According to r2SCAN meta-GGA, cubic SnCuCoMn [F-43m] has a largest atomic magnetic moment of 3.79 μB, a saturation magnetization of 0.00 T, a magnitude of the spin polarisation of the Fermi-level density of states of 0.0 % and a magnetic energy difference ΔE = E_other − EFM (lowest-energy other order) of -5 meV per magnetic atom.